First-principles data

ordered Hf0.5Zr0.5O2 (Pmmn, no. 59), (010)-oriented surface, 3.6 Å thick layer by SevenNet-l3i5 (machine-learned potential) -> γ_surf 0.81 J/m2
L12 PtFe3, (111)-oriented surface, 8.5 Å thick layer by DFT (PBE) (remark: doubtful: it includes the strain energy of another functional's geometry) -> γ_surf 1.85 J/m2
monoclinic ZrO2 (P21/c), (001) surface, 8.0 Å film by DFT (PBE) -> γ_surf 1.15 J/m2 [lab value: ZrO2 (monoclinic, P21/c): mean surface energy = 3.4 J/m² (surface enthalpy, anhydrous surface, averaged over facets, calorimetry on nanoparticles)]
KInS2 (potassium indium sulfide) (R-3m, no. 166), (11-20)-oriented surface, 5.9 Å thick layer by r2SCAN meta-GGA -> γ_surf 0.44 J/m2